Calculated properties

Q: What does r²SCAN+rVV10 give for the (310) surface of Tl3TaSe4 [I-43m]?
A: The surface energy γ is 0.37 J/m².

Task: estimate the r²SCAN+rVV10 result for a (001)-oriented surface of TaLi<sub>5</sub>O<sub>5</sub> [C2/m].
Answer: surface energy γ 0.89 J/m²